First-principles data

We ran DFT-r2SCAN on Mn substituting for Fe (MnFe) in a sheet of FeNiTe (1 in 8) and found that its work function is 4.2 eV. We ran PET-OMat-S (machine-learned potential) on ordered In0.2Ga0.8P in R3m and found that its second-order elastic constant C44 is 39.21 GPa, its polycrystalline Poisson's ratio ν (Hill average) is 0.245, its empirical Vickers hardness estimate is 6.613 GPa, its v_L (polycrystal) is 5.589 km s⁻¹, its transverse acoustic velocity v_T in polycrystalline form is 3.249 km s⁻¹ and its θ_D from elastic constants is 383.3 K. When the neutral Al vacancy (VAl) (7-fold site) in SrCu2Al3 in Cmcm (24-atom cell) is calculated with optB88-vdW, the density of states within about 0.4 eV of the Fermi energy is 0.325 states/eV per atom. When VCu3Ru5 in Imm2 is calculated with DFT-HSE06 (remark: doubtful: it includes the strain energy of another functional's geometry), the enthalpy of formation is 0.1 eV atom⁻¹. We ran BEEF-vdW on CrFe2PtPd2 in C2/m and found that its density of states within about 0.4 eV of the Fermi energy is 1.122 states/eV per atom, its DOS spin polarization near E_F is 7.46 % and its largest local magnetic moment (spin contribution) is 2.847 Bohr magnetons. We ran SevenNet-0 (machine-learned potential) on the Ta3V2Mo3 (010) surface in Immm (11.2 Å film) and found that its surface energy per unit area is 2.5 J m-2. We ran DFT-PBEsol on the (0001) surface of Mg4Au2Sn in R-3m (7.7 Å film) and found that its work function is 3.3 eV. We ran DFT-r2SCAN on Hf substituting for Bi (HfBi) in Ca2BiSbO6 in R3 (1 in 4) (remark: doubtful) and found that its substitutional energy is -5.2 eV. When a neutral N vacancy (site 3 of 6) in Sc4In3AlN8 in Pmm2 (32-atom cell) is calculated with SCAN0 (remark: doubtful), the theoretical width of the largest electronic gap close to E_F is 0.746 eV, the net magnetic moment of the simulation cell (spin only) is 0.500 Bohr magnetons and the largest local magnetic moment (spin contribution) is 0.105 Bohr magnetons. When Nb3W in R-3m is calculated with HISS, the theoretical bandgap is 0.0 eV. When the Ag2SnSe2Te (010) surface in Cmc21 (7.5 Å film) is calculated with DFT (LDA) (remark: doubtful: it includes the strain energy of another functional's geometry), the surface energy per unit area is 0.2 J m-2. We ran DFT-r2SCAN on the Mg3RhCu2 (10-10) surface in P-3m1 (15.2 Å film) and found that its theoretical bandgap is 0.0 eV.